Computed values

r²SCAN+rVV10 predicts that a freestanding (001)-oriented antipolar Pbca Hf0.5Zr0.5O2 thin film with a thickness of 6 cation layers (indexed on a 10.0 × 5.2 × 5.1 Å cell, Hf and Zr in alternate planes, bare, doped with 2 Gd for Hf and 1 O vacancy per 53 Å² cell, dopants in the second cation layer) (remark: this method missed its lab check; includes a lasting rearrangement of the host; the doped film is only metastable with the dopants in the middle; includes a rearrangement of a face with the dopants in the middle) has a segregation energy (mid-film reference, negative values favorable) of -0.637 eV per Gd.